Calculated properties

monoclinic TaBiBa2O6 ([010] axis strained uniaxially by -1.5%) was studied in DFT-r2SCAN, where its strain energy equals 1.932 meV per atom and its uniaxial stress (tension positive) equals -2.430 GPa.

triuranium silicide (space group I4/mcm) (under biaxial strain of +2.4% in the (100) plane, other dimensions fixed) was studied in PET-OMat-S (machine-learned potential), where its strain energy equals 21.38 meV per atom and its average in-plane stress (tensile positive) equals 6.924 GPa.